Task: estimate the r2SCAN+rVV10//rev-vdW-DF2 result for the transfer of one oxygen atom from HCOOH* to the surface, leaving CHOH*, on Mo(110) initially covered with 2.3 EtCp groups/nm² (1.75 nm² cell) (remark: the same calculation in rev-vdW-DF2 missed its lab check on clean surfaces' barriers).
Answer: activation energy from the adsorbed reactant 0.71 eV and activation energy of the reverse reaction from the separately adsorbed products 2.04 eV